We ran r2SCAN meta-GGA on Ca2LaNbO6 in P2_1 and found that its magnetic moment is 0.00 μB/atom. When HfPbSe4Tl2 in C2/c is calculated with r2SCAN+rVV10, the magnetic moment is 0.00 μB/atom. When rocksalt NSr is calculated with r2SCAN meta-GGA, the magnetic moment is 0.50 μB/atom. We ran r2SCAN meta-GGA on Al9La2Zn8 in R-3m and found that its magnetic moment is 0.00 μB/atom. When ZrNiSi in P-62m is calculated with DFT (PBE), the magnetic moment is 0.00 μB/atom. We ran r2SCAN meta-GGA on Au4La3PtRh in Amm2 and found that its magnetic moment is 0.00 μB/atom. When ordered Cs0.2Li0.8Cl in Cmmm is calculated with DFT (PBE), the magnetic moment is 0.00 μB/atom. When inverse spinel CoFe2O4 in Imma is calculated with r2SCAN+U, the magnetic moment is 0.43 μB/atom. As measured, CoFe2O4 (spinel, Fd-3m) has a saturation moment per atom of 0.529 μB (0 K).